[harmonic transition-state theory on r2SCAN+rVV10//rev-vdW-DF2] reaction Pt(CH3)2(cod)* + O* → Pt(CH3)2* + cyclo[CH(O)CH2CH2CHCHCH2CH2CH]* on Pt(111), cod: 1,5-cyclooctadiene (remark: the same calculation in rev-vdW-DF2 missed its lab check on barriers; only an estimate, as no saddle converged): base-10 logarithm of the per-site forward rate constant in s⁻¹ at 200 °C and unit coverages = -2.0, base-10 logarithm of the per-site forward rate constant in s⁻¹ at 300 °C and unit coverages = 1.1, base-10 logarithm of the per-site forward rate constant in s⁻¹ at 400 °C and unit coverages = 3.3, log10 kb (s⁻¹ per site, unit coverages) at 300 °C = -2.8
[DD-PBE0 on HSE06 geometries] rutile GeO2 (space group P42/mnm), Al on Ge's site next to Al on Ge's site, charge 0, spin 1, about Cs symmetry, nucleus: O with 2 Ge at 1.88 Å and 1 Al at 1.89 Å, 2.65 Å from the atom with the most spin, mean of 2 alike: isotropic ¹⁷O HFCC = -4.10 MHz, anisotropic ¹⁷O hyperfine coupling constant b (A∥ = a + 2b) = -3.35 MHz, CQ(¹⁷O) = 6.68 MHz, spin density integrated over the atom's Voronoi cell = 0.048 electrons
[DD-RSH-CAM] Ga7AlAs8 (space group F-43m), interstitial C, an ordered alloy (remark: a lower state may be missing; this method missed its lab check on levels): zero-phonon line (ZPL) for hole capture at q = -1 = 1.05 eV, relaxation energy for hole capture in charge state -1 = 0.37 eV, average phonon energy for hole capture in charge state -1 = 38 meV, lower-bound estimate of the Huang–Rhys parameter S for hole trapping in charge state -1 = 9.6, classical activation barrier to radiationless hole capture at a centre of charge -1 = 0.32 eV, emission peak energy for radiative hole capture in charge state -1 = 0.68 eV
[r2SCAN+rVV10] bare HfN(100) following fluorine adsorption, 19.6 × 10¹⁴ cm⁻² F added, periodic surface cell, 0.81 nm² in area (remark: a rebuilt layer, which a real surface needn't reach; the slab may be too thin): pre-modification mean Bader charge of surface Hf that becomes bonded to 1 added F = 2.02 e, mean atoms-in-molecules (AIM) Bader charge after the modification for surface Hf having 1 added F in its coordination shell = 2.33 e, average backbond length to N before the modification for surface Hf bound to 1 of the added F (intact backbonds only) = 2.248 Å, mean bond distance from surface Hf carrying 1 added F to its back-bonded N neighbours, intact bonds, after modification = 2.249 Å
[DD-PBE0 on HSE06 geometries] monoclinic HfO2 (space group P21/c), Pb on Hf's site, charge +1, spin 1/2, about C1 symmetry, nucleus: O with 3 Hf at 2.05 to 2.13 Å, 2.66 Å from the atom with the most spin: isotropic ¹⁷O HFCC = -3.70 MHz, anisotropic ¹⁷O hyperfine coupling constant b (A∥ = a + 2b) = -6.96 MHz, spin density integrated over the atom's Voronoi cell = 0.039 electrons
[r²SCAN] amorphous indium gallium oxide with an atomic In:Ga ratio of 3:1, In atom (bonded to 6 O at 2.08 to 2.25 Å), defect-free, melt-quenched sample 7 (remark: such values missed their lab check, which had only other elements; a learned potential made the glass): indium-115 quadrupolar coupling C_Q = 142 MHz, asymmetry parameter η of the electric field gradient tensor = 0.35
[r²SCAN] amorphous multicomponent oxide with In, Ga and Zn cations in a mole ratio of 1:4:1, O atom (bonded to 1 In, 1 Ga and 1 Zn; 3.09 Å from the defect) at an O vacancy holding one H (charge +1; as H on metal; the missing O was bonded to 2 Ga and 1 Zn; nearest metals Zn at 1.6 Å, Ga at 1.7 Å, Ga at 3.1 Å, Ga at 3.1 Å and Ga at 3.3 Å) (remark: not checked against measurements; a learned potential made the glass; without the cell's charged background, about 0.2 eV higher per unit of positive charge; with the core hole its sign may differ): initial-state ΔBE(O 1s) vs. the O mean in the defect-free film = -0.14 eV, initial-state O 1s core-level shift (CLS) from the same atom's binding energy in the pristine structure = -0.05 eV
[r²SCAN] W2C (space group P-31m), O migration by the interstitial mechanism, at the highest saddle for diffusion within the (001) plane, O next to 6 W and 2 C: nearest O–W separation = 2.04 Å, nearest O–C separation = 2.49 Å, O offset from the nearest ideal W position = 1.80 Å, O jump distance = 0.99 Å
[r2SCAN ΔSCF on r2SCAN+rVV10 geometries] a-Al₂O₃ (7.2 OH/nm²), C atom (bonded to 3 H and C; one of 4 alike) of intact adsorbed Si(OEt)4, adsorption density 0.45 nm⁻² (remark: not checked against measurements; one small patch, and a learned potential made the glass; the surface is metastable, as it has a lower form): core-level C 1s binding-energy shift relative to C bonded to 3 H and C in gaseous Si(OEt)4 = 0.08 eV, initial-state part of the C 1s shift (relative to C bonded to 3 H and C in gaseous Si(OEt)4) = 0.77 eV, final-state (screening) part of the C 1s shift (relative to C bonded to 3 H and C in gaseous Si(OEt)4) = -0.69 eV
[PBEsol] cubic TiN (space group Fm3̄m), [112̄]-oriented open step on the titanium-terminated (111) face, (243) vicinal, unreconstructed one-layer step, 8.9 Å wide terraces, next-to-lowest PBEsol energy edge termination at midpoint chemical potentials, least-coordinated Ti having 2 neighbours, no excess of either element (remark: such dipoles came out smaller than the few measured ones): step-induced dipole moment μ per edge repeat (μ > 0 lowers the work function) = 1.019 D
[r2SCAN+rVV10] hydrogenated amorphous silicon carbonitride (SiCN:H) with 21% H (modelled as Si46N32C26H28), reaction Si-C + HCl → Si-Cl + H-C of one molecule with one Si-C bond, at one 1.96 Å bond picked for a low transition state and as typical, with the attacked Si bonded to 2 N and 2 C, and the leaving C to 1 H and 3 Si at angles of 106°, 114° and 120° to the bond, in the product (remark: the glass is a bond-switching model): net atomic charge on the attacked Si (Bader) = 2.98 e, Bader charge on the leaving C atom = -1.40 e, net atomic charge of the molecule's Cl from Bader analysis = -0.77 e, Bader charge of the transferred hydrogen = 0.05 e
[r²SCAN] cubic Co (space group Fm3̄m), interstitial H paired with Mn substituting for Co, supercell size: 108 sites (remark: not checked against measurements; r2SCAN overstates cobalt's moment): binding energy Eb in the most energetically favorable arrangement identified (positive values indicate attraction) = 0.095 eV